Calculated properties

gadolinium scandate (GdScO3) in P6_3/mmc, no. 194 | MACE-MPA-0 (machine-learned potential) | bulk modulus B0 142 GPa
B2Al5As4P3 in R3m, no. 160 | PET-OMat-S (machine-learned potential) | bulk modulus B0 81 GPa
NiPt2Mo3Si3 in P3m1, no. 156 | PET-OMat-S (machine-learned potential) | bulk modulus B0 166 GPa
PtCaN in P4_2/mmc, no. 131 | DFT (r2SCAN) | bulk modulus B0 117 GPa
Mo4Ti5 in P-3m1, no. 164 | DFT (r2SCAN) | bulk modulus B0 161 GPa
Mn2ZnC in R-3m | PET-OMat-S (machine-learned potential) | bulk modulus B0 151 GPa
Cu2ScLaO4 in P-3m1, no. 164 | GAM | bulk modulus B0 102 GPa
Cu6Ni5Mn in Immm, no. 71 | SevenNet-0 (machine-learned potential) | bulk modulus B0 148 GPa